DFT results

Formula & Space group & Functional & Result \\
\hline
YScGa2 & Amm2 & HSE06 & softest optical mode frequency at q = 0 (negative if unstable) 101.7 cm-1 \\
CaMgSSe & Amm2 & MACE-MPA-0 (machine-learned potential) & volume 24.5 A^3/atom \\
CuGaLaNi & R3m & HSE06 & volume 19.1 A^3/atom \\
Ca2In2O5 & I-42m & GW (G0W0@r2SCAN) & calculated band gap E_g 2.77 eV \\